Calculated properties

Sc5YN6 [P2/m] by rMS-RPBEl (remark: doubtful: it includes the strain energy of another functional's geometry) => ΔE_f -1.8 eV/atom